First-principles data

optB88-vdW gives a sheet of NaTaOCl4 (space group C2/m) (1 layer) a theoretical minimum direct energy gap of 2.826 eV.

rVV10 predicts that a neutral H monovacancy (VH) (site 2 of 3) in MnC6N6H8O2 (space group C2/m, monoclinic) (46-atom cell) has a net spin magnetic moment per cell of 9 μB and a maximum atom-resolved spin moment of 4.288 μB.

GFN1-xTB (tight binding) predicts that Sn2Si4CGe5 (space group R3) has a Voigt–Reuss–Hill shear modulus of 15.99 GPa, a Young's modulus (Voigt–Reuss–Hill average) of 44.81 GPa, an elastic modulus C11 of 113.4 GPa, an elastic modulus C12 of 53.49 GPa, an elastic modulus C13 of 52.71 GPa and an elastic modulus C33 of 136.7 GPa.

HSE06 predicts that Al1 As2 In2 Sb1 (space group I-4m2, tetragonal) has a theoretical minimum direct energy gap of 0.717 eV.

PBEsol gives ordered Hg0.2Zn0.8Se0.2Te0.8 (space group Cm, monoclinic) a reciprocal of the direction-averaged inverse hole effective mass of 0.383 m₀, a Voigt–Reuss–Hill shear modulus of 22.23 GPa, a Young's modulus (Voigt–Reuss–Hill average) of 58.10 GPa, a νH of 0.307 and a longitudinal sound speed in the polycrystalline material of 3.568 km/s.

WC gives Co substituting for Al (15-fold site) in Fe3Al2Si3 (space group P-1) (1 in 8) (remark: doubtful: the moment doesn't fit the electron count, so bands are partly filled on this k-mesh) a net spin magnetic moment per cell of 2.488 μB and a maximum atom-resolved spin moment of 1.488 μB.

r2SCAN gives a neutral Hg vacancy (site 3 of 3) in Hg5O4Cl2 (space group Ibam) (44-atom cell) an average nearest-neighbor outward relaxation at the defect site of 0.156 Å and a maximum host-atom displacement of 0.396 Å.

PBEsol predicts that a (001)-oriented slab of Ni1 Pd4 (about 9 Å thick ({100} on the underlying cubic axes)) has a work function φ of 5.2 eV.

PBEsol predicts that a (110)-oriented slab of Ga1 Y1 Zr2 (about 8 Å thick (on the ordered crystal's own axes), with Hf for the outermost Zr) has an average nearest-neighbor distance of 2.819 Å, a z_max − z_min of the atomic positions of 7.535 Å and a nearest-neighbour distance from a substitution site to the rest of the slab of 2.671 Å.

LDA gives potassium metatantalate (space group Pm-3m, cubic) a bulk modulus B of 222 GPa. In the lab, it shows a bulk modulus of 230 GPa.

r2SCAN gives an isolated sheet of gadolinium tritelluride (remark: doubtful) a spin polarization near the Fermi level of 2.14 %.

r2SCAN gives Al-site Zn (ZnAl) (13-fold site) in Al2 Ir1 (space group P31m, trigonal) (1 in 36) a lattice parameter a of 7.102 Å, a lattice constant c of 2.970 Å, an average nearest-neighbor distance at the 13-coordinate dopant site of 2.795 Å and an atomic volume change ΔΩ/Ω0 of -0.026 %.